Simulation summary

| compound | system | method | remark | result |
|---|---|---|---|---|
| low-density a-InGaZnO₄ model with ρ = 5.24 g·cm⁻³ | Zn atom (bonded to 4 O; to 5 O without the defect; 2.29 Å from the defect) at an O vacancy (charge 0; the missing O was bonded to 2 In and 2 Zn; nearest metals In at 1.5 Å, Zn at 2.3 Å, In at 2.3 Å, Zn at 3.3 Å and Ga at 3.4 Å) | r²SCAN | such values missed their lab check; a learned potential made the glass | ⁶⁷Zn C_Q -23.9 MHz; quadrupolar asymmetry 0.77 |
| a-In–Ga–Zn–O with cation ratio In:Ga:Zn = 5:1:3 | Zn atom (bonded to 4 O at 1.90 to 1.99 Å), melt-quench model no. 1, without defects | LAK on r²SCAN geometries | such values missed their lab check; a learned potential made the glass | ⁶⁷Zn C_Q -15.7 MHz |